α-cristobalite SiO2(101) with 4.9 single silanols per nm², band of the Si-O stretch of O bonded to Hf and Si (one mode per cell) at the reacting site after the step O-H* + Hf(MeCp)2Me(OMe) → O-Hf(MeCp)2(OMe)* + CH4, 1.6 nm² cell | PBEsol (remark: not checked against measurements; another conformer than in r2SCAN+rVV10; the product may have lower forms; rough, from few k-points) | absolute IR intensity A per cell (E ∥ surface, both directions summed) 55 km/mol